{"formula": "cubic zirconium carbide (ZrC)", "sg": "Fm-3m", "case": "vacancy-mediated Ge diffusion, on the C sublattice, in a pair with one C vacancy", "xc": "RPBE on r2SCAN geometries", "remark": "not checked against measurements", "binding energy of the solute–vacancy pair (positive values mean binding) [eV]": 0.12}
{"formula": "3C-silicon carbide", "case": "Cu at the Si position, 3C polytype, charge 0, spin 3/2, about Td symmetry, nucleus: Si with 4 C at 1.86 to 1.89 Å, 3.09 Å from the atom with the most spin, mean of 12 alike", "xc": "DD-PBE0 on HSE06 geometries", "Voronoi atomic spin population ρ [electrons]": 0.013}
{"formula": "wurtzite aluminum nitride", "sg": "P6_3mc", "case": "Zr–Ti defect pair (Zr_Al–Ti_Al), charge -1, spin 1/2, about Cs symmetry, nucleus: Ti with 4 N at 2.01 to 2.09 Å, part of the defect, 2.66 Å from the atom with the most spin", "xc": "HSE06", "remark": "not checked against measurements; the ground state is unsure", "e²qQ/h of ⁴⁷Ti [MHz]": -36.8, "EFG asymmetry parameter η": 0.08}
{"formula": "ZnEt2 adsorbed on hydroxylated monoclinic ZrO2(-111), with 2.3 terminal OH, 2.3 bridging OH and 2.3 H2O per nm²", "case": "molecularly adsorbed at 0.75 per nm²", "xc": "RPBE-D3//r2SCAN+rVV10", "remark": "not checked against measurements", "adsorption energy, defined as E(adsorbate/surface) − E(surface) − E(free adsorbate) [eV]": -0.55}
{"formula": "hydroxyl-covered monoclinic HfO2(001) with a bridging OH density of 7.6 × 10¹⁴ cm⁻²", "case": "surface Hf atom (bonded to 6 O, and to Cl of the adsorbate; 1.2 Å below the adsorbate-free surface's top heavy atom) beside the adsorbed product of the step O-H* + Si2Cl6 → O-Si(SiCl3)Cl2* + HCl (SiCl3 = trichlorosilyl), surface coverage 0.95 nm⁻²", "xc": "r2SCAN on r2SCAN+rVV10 geometries", "remark": "the product may have lower forms", "ground-state Bader charge of Hf [e]": 2.62, "final-state Bader charge of Hf, including the core-hole charge [e]": 2.74}
{"formula": "monoclinic gallium(III) oxide", "case": "Fe–Ca defect pair (Fe_Ga–Ca_Ga), minimum-energy configuration at every charge state", "xc": "HSE06", "remark": "the supercell may bias an open shell's anisotropy; not checked against measurements", "formation energy sensitivity to equibiaxial tensile strain in the (001) plane for the defect with charge 0, ∂E_form/∂ε [meV/%]": -223, "strain coefficient of the formation energy for uniaxial stress along [100], tension positive, charge state q = 0 [meV/%]": -81}
{"formula": "low-cristobalite SiO2 (101) facet carrying trimethylsilyloxy groups at 2.4/nm² and OH at 2.4/nm²", "case": "F atom (in a molecule with no bond to the surface; bonded to Cl; accepting an H bond from O; one of 2 alike) of intact adsorbed ClF3, surface coverage 0.61 nm⁻²", "xc": "HSE06 ΔSCF on r2SCAN+rVV10 geometries", "remark": "not checked against measurements; one of several forms of this termination; at best metastable, as a reacted form is lower", "ΔBE F 1s vs. gaseous ClF3 reference (F bonded to Cl, r(F–Cl) 1.71 Å) [eV]": -2.11}
{"formula": "one Ti adatom on strained Mo(110) (εxx = εyy = +3%)", "xc": "transition-state theory on PBEsol with r2SCAN+rVV10's prefactor", "remark": "not checked against measurements", "hopping rate per path in the easiest direction at 25 °C [s⁻¹]": 2e+07, "hopping rate per path in the easiest direction at 100 °C [s⁻¹]": 2.1e+08, "hopping rate per path in the easiest direction at 250 °C [s⁻¹]": 3.3e+09, "hopping rate per path in the easiest direction at 400 °C [s⁻¹]": 1.5e+10}
{"formula": "otherwise H-passivated C(110) diamond surface", "case": "reaction B(CH3)3(g) → B(CH3)2* + CH3* (dissociative adsorption) at two bonded surface atoms (bare C and bare C), A = 1.07 nm² per surface cell", "xc": "ωB97M-V//r2SCAN+rVV10", "remark": "not checked against measurements", "adsorption energy before reaction (negative if bound) [eV]": -0.53, "E(product) − E(separated reactants) [eV]": -1.18}
{"formula": "HfSiO4", "sg": "I41/amd", "case": "Ti on Hf's site next to a vacancy of O, charge -1, spin 1/2, about Cs symmetry, nucleus: Si with 3 O at 1.68 to 1.69 Å, 3.37 Å from the atom with the most spin", "xc": "HSE06", "remark": "the isotropic part lacks core polarization", "²⁹Si Fermi contact term [MHz]": 37.0, "b(²⁹Si) (A∥ = a + 2b) [MHz]": 1.14}
{"formula": "gas-phase dissociative ionization e⁻ + SbH2(SMe) → SbH2 + SMe⁺ (rearranged) + 2 e⁻", "xc": "PBE0-D3(BJ)//ωB97X-D3(BJ)", "remark": "not checked against measurements", "Eth (thermochemical, 0 K) [eV]": 10.36}
{"formula": "reaction Al(CH3CH(CH2)CH3)3* → Al(CH3CH(CH2)CH3)2* + CH3CH(CH2)CH3* on Al-terminated θ-CuAl2(001) precovered with 1.6 dmap per nm²", "case": "1.83 nm² cell, dmap: 1-dimethylamino-2-propoxide", "xc": "RPBE//rev-vdW-DF2", "remark": "the layer rearranges into a higher form than its reference, and a lower one may exist; an adsorbed state may be short-lived; it may split as it lands; the surface itself rearranges; the reactant is unbound in this method, so this means little", "Ea from the adsorbed reactant [eV]": 0.77}
{"formula": "InN (10-10) surface, otherwise clean", "case": "reaction NH3(g) + C2H5* → NH2* + C2H6(g) (exchange with a surface group; the molecule's H atom bonds to the surface group's C atom, and the rest of the molecule stays on the surface) at a surface In atom, with an H-terminated N neighbour, 1.61 nm² supercell", "xc": "r2SCAN+rVV10", "net Bader charge of the reacting In atom at the saddle point [e]": 1.57, "net Bader charge of the reacting C atom at the saddle point [e]": -0.34, "net Bader charge of the reacting N atom at the saddle point [e]": -1.22, "net Bader charge of the reacting H atom at the saddle point [e]": 0.34}
{"formula": "bixbyite In2O3", "sg": "Ia-3", "case": "Mg on In's site next to Zr on In's site, charge 0, on the In site with 6 O at 2.18 Å and the In site with 6 O at 2.13 to 2.23 Å, atom: Zr with 6 O at 2.05 to 2.20 Å, part of the defect", "xc": "r2SCAN", "ground-state Bader charge of Zr [e]": 2.63}
{"formula": "beta-silicon nitride", "sg": "P6_3/m", "case": "Mg–Hf defect pair (Mg_Si–Hf_Si), net magnetization 1 μB (q = +1), 0 μB (q = 0), metastable geometry for q = 0", "xc": "r2SCAN", "remark": "one charge would lose its carrier to a band; depends on the cell's size; such energies were too low in their lab check", "Eem for electron capture at q = +1 (vertical, if radiative) [eV]": 4.80, "Franck-Condon photoionization energy for hole release from charge +1 [eV]": 0.19}
{"formula": "amorphous In-Ga-Zn oxide (In:Ga:Zn = 2:1:3)", "case": "Zn atom (bonded to 4 O at 1.90 to 1.99 Å), defect-free, quenched sample 7", "xc": "LAK on r2SCAN geometries", "remark": "such values missed their lab check; a learned potential made the glass", "nuclear quadrupole coupling constant C_Q of ⁶⁷Zn [MHz]": 18.6}
{"formula": "alpha-aluminum oxide", "sg": "R-3c", "case": "La–F defect pair (La_Al–F_O), charge 0, spin 1/2, about C1 symmetry, nucleus: La with 9 O at 2.15 to 3.05 Å and 1 F at 2.22 Å, part of the defect, 3.09 Å from the atom with the most spin", "xc": "DD-PBE0 on HSE06 geometries", "remark": "this charge is never the stable one; the isotropic part lacks core polarization", "isotropic hyperfine constant a_iso of ¹³⁹La [MHz]": 361, "¹³⁹La dipolar hyperfine term A_dip (A∥ = A_iso + 2A_dip) [MHz]": 38.3}
{"formula": "hexagonal zinc oxide (ZnO)", "sg": "P6_3mc", "case": "wurtzite phase, sheared on the (0001) plane in the [1-100] direction at a fixed pressure of −2 GPa, remaining stresses relaxed, stress and strain measured from the hydrostatically loaded crystal", "xc": "r2SCAN", "normal strain εn across the shear plane at γ = 21% [%]": 0.4, "normal strain εn across the shear plane at γ = 24.5% [%]": 0.4, "normal strain εn across the shear plane at γ = 28% [%]": 0.4, "normal strain εn across the shear plane at γ = 31.5% [%]": 0.4, "normal strain εn across the shear plane at γ = 33.3% [%]": 0.4, "normal strain εn across the shear plane at γ = 35% [%]": 0.3}
{"formula": "diamond cubic Si", "sg": "Fd-3m", "case": "interstitial Si, net spin 0 μB at charge +2 and 1 μB at charge +1", "xc": "HSE06", "remark": "one charge is never the lowest (negative U); such values missed their lab check", "reorganisation energy λ for q = +2, starting at the q = +1 equilibrium geometry [eV]": 0.35, "Huang–Rhys factor S for relaxation in charge state +2 from the geometry of charge state +1": 18, "effective vibrational energy ħΩ of the charge +2 state along the +2/+1 configuration coordinate [meV]": 19, "effective vibrational energy ħΩ of the charge +1 state along the +2/+1 configuration coordinate [meV]": 19, "free-to-bound emission linewidth at 0 K (hole capture in charge state +1) [eV]": 0.20}
{"formula": "single H substituting for one O in amorphous In–W oxide of composition In:W = 14:1", "xc": "HSE06", "remark": "a learned potential made the glass; not checked against measurements; leaves out levels buried in the valence band; some of its traps are shallow in r2SCAN, and may ionise in a larger cell", "standard deviation across sites of the occupied Kohn–Sham defect state energy, in the -1 charge state [eV]": 0.40}
{"formula": "breakdown of Rh(CH2CHCH2)(CO)2* into Rh(CH2CHCH2)(CO)* and CO* on an Rh(111) surface carrying a preadsorbed H layer of 9.9 atoms per nm²", "case": "in-plane cell area 1.01 nm²", "xc": "RPBE//rev-vdW-DF2", "Ea from the adsorbed reactant [eV]": 0.13, "ETS relative to the gas-phase reactant [eV]": -1.18, "ΔETS relative to the clean surface (gas-phase reference for both) [eV]": 0.23}
{"formula": "amorphous In-Ga oxide (In:Ga = 2:1)", "case": "O atom (bonded to 2 In and 1 Ga; 2.93 Å from the defect) at an O vacancy holding one H (charge -1; as H on metal; the missing O was bonded to 2 In and 2 Ga; nearest metals In at 1.9 Å, Ga at 1.9 Å, Ga at 2.1 Å, In at 2.6 Å and Ga at 3.5 Å)", "xc": "LAK on r2SCAN geometries", "remark": "such values missed their lab check; a learned potential made the glass; metals trap two of the electrons, and in HSE06 such forms are almost never as stable as charge +1", "¹⁷O quadrupole coupling C_Q (eQV_zz/h) [MHz]": 4.42}
{"formula": "cyclo[CH(SiH)CHCHCHCH]* → cyclo[CH(Si)CHCHCHCH]* + H* on the Mo/Si-terminated tetragonal MoSi2(110) surface", "xc": "r2SCAN+rVV10//rev-vdW-DF2", "remark": "not checked against measurements", "ΔrE for separately adsorbed species [eV]": 0.40}
{"formula": "amorphous In-Ga-Zn oxide (In:Ga:Zn = 1:2:1)", "case": "Zn atom (bonded to 5 O at 1.98 to 2.16 Å), defect-free, quenched sample 5", "xc": "r2SCAN with semicore states", "remark": "such values missed their lab check; a learned potential made the glass", "nuclear quadrupole coupling constant C_Q of ⁶⁷Zn [MHz]": -14.4}
{"formula": "tungsten on the zinc site with added hydrogen near the interface of a-HfO2 on a-InGaZn4O7", "case": "in the amorphous InGaZn4O7, 2.7 Å away from interface 1", "xc": "HSE06", "remark": "one site in one model; includes a wider rearrangement of the stack; an unsure charge correction; its depth differs with its charge; not checked against measurements", "energy to release H to an interstitial site 5.8 Å into amorphous InGaZn4O7, Fermi level at the VBM of amorphous InGaZn4O7 [eV]": -0.06, "H dissociation energy to interstitial H 5.8 Å into a-InGaZn4O7, EF at mid-gap of a-InGaZn4O7 [eV]": -0.06, "EB, positive when bound, relative to interstitial H 5.8 Å deep in amorphous InGaZn4O7, EF = E_CBM of amorphous InGaZn4O7 [eV]": -0.02}
{"formula": "amorphous In-Ga-Zn-O (In:Ga:Zn = 1:4:1)", "case": "O atom (bonded to 1 In and 2 Ga at 1.85 to 2.16 Å), non-defective cell, melt-quench realization 8", "xc": "r2SCAN with semicore states", "remark": "such values missed their lab check; a learned potential made the glass", "¹⁷O quadrupole coupling C_Q (eQV_zz/h) [MHz]": 5.42}
{"formula": "SiGe (F-43m) with a substitutional zinc concentration of 1.5×10²¹ cm⁻³ (6.25% of the silicon sublattice)", "case": "ordered alloy, periodically repeated neutral dopants, lattice constants fixed at the undoped r2SCAN values, no SOC", "xc": "HSE06 on r2SCAN geometries", "remark": "not checked against measurements", "ratio of free-hole concentration to dopant concentration": 2, "computed bandgap of the undoped material [eV]": 1.091}
{"formula": "NH3* → NH2* + H* on Ru(10-15) precovered with 1.2 dmbd nm⁻²", "case": "1.69 nm² cell, dmbd: 2,3-dimethylbutadiene", "xc": "rev-vdW-DF2", "N-H bond length in the transition state (breaking bond) [Å]": 1.42, "TS imaginary mode frequency with a frozen slab (absolute value) [cm-1]": 1161, "Bader charge on the adsorbate in the transition state (net) [e]": -0.16, "E_ZPE(TS) − E_ZPE(IS) [eV]": -0.16}
{"formula": "reaction intermediate of TaHI4 + AlH3 → TaH2I3 + AlH2I (ligand exchange, gas phase)", "case": "spin multiplicity 1, containing both the breaking and the forming bonds", "xc": "PW6B95-D3(BJ)//ωB97X-D3(BJ)", "remark": "not checked against measurements", "relative enthalpy ΔH at 298 K (isolated reactants taken as zero) [kJ mol⁻¹]": -133.2}
{"formula": "monoclinic arsenic selenide (As2Se3)", "sg": "C2/m", "case": "Co interstitial defect, using elemental reference phases for the atomic chemical potentials", "xc": "HSE06", "remark": "a lower state may be missing; a hybrid suits this metal reservoir poorly; not checked against measurements", "defect formation energy E^f for a mid-gap Fermi level [eV]": -0.21, "thermodynamically stable charge state at EF = E_VBM + Eg/2 [e]": 1, "charge-state +2 formation energy (EF at the VB maximum) [eV]": -1.16, "charge-state +1 formation energy (EF at the VB maximum) [eV]": -0.72, "charge-state 0 formation energy (EF at the VB maximum) [eV]": 0.18, "charge-state -1 formation energy (EF at the VB maximum) [eV]": 1.16}
{"formula": "one Cl atom replacing one O atom in amorphous Ga-Zn oxide (Ga:Zn atomic ratio 5:1)", "case": "O site, originally CN = 3 with r(O–Ga) = 1.81, 1.92 Å and r(O–Zn) = 2.02 Å, EC − EF = 0, w.r.t. ½Cl2 and ½O2", "xc": "DD-PBE0", "remark": "a learned potential made the glass; not checked against measurements; one site in one model", "E_f (q = +1) [eV]": 3.20}
{"formula": "a regular Si-O bond near the interface of amorphous SiO2 on β-Ga2O3(-201)", "case": "1.7 Å into the amorphous SiO2 from interface 1, total charge 0, reaction: Si-O + H2 → Si-H + H-O", "xc": "HISS", "remark": "one path at one site in one model; the bonds that change differ from those named; an end point may not be fully relaxed; the reactants have a lower arrangement; not checked against measurements", "reaction energy [eV]": -0.48}